DFT results

Crystal	System	Functional	Remark	⁶⁹Ga isotropic hyperfine coupling [MHz]	Anisotropic part (A∥ − a_iso)/2 of the ⁶⁹Ga hyperfine interaction [MHz]
wurtzite GaN	Ga-site Ca, charge +1, spin 1, about Cs symmetry, nucleus: Ga with 4 N at 1.93 to 1.95 Å, 4.68 Å from the atom with the most spin, mean of 2 alike	PBEsol on HSE06 geometries	the isotropic part lacks core polarization	-7.26	1.32